DFT results

Zn2SnSiBi4 in I-4
functional: revTPSS
remark: doubtful: it includes the strain energy of another functional's geometry
energy of formation: 0.2 eV/atom

La2AgGa in Fm-3m
functional: optB86b-vdW
energy of formation: -0.4 eV/atom

Ti4FeCu3 in P4/mmm
functional: LDA
remark: doubtful: it includes the strain energy of another functional's geometry
energy of formation: -0.1 eV/atom

Ca2GeS3 in C2/c
functional: rSCAN
remark: doubtful: it includes the strain energy of another functional's geometry
energy of formation: -1.7 eV/atom

FeCuSbAsO6 in R3
functional: r²SCAN
remark: doubtful: it includes the strain energy of another functional's geometry
energy of formation: -1.1 eV/atom

Fe3Pt2PdNi6 in Pmm2
functional: HSE
remark: doubtful: it includes the strain energy of another functional's geometry
energy of formation: -0.3 eV/atom

ReIr8 in I4/mmm
functional: PET-OMat-S (machine-learned potential)
energy of formation: -0.1 eV/atom

AuCu2Al in F-43m
functional: TM
remark: doubtful: it includes the strain energy of another functional's geometry
energy of formation: -0.2 eV/atom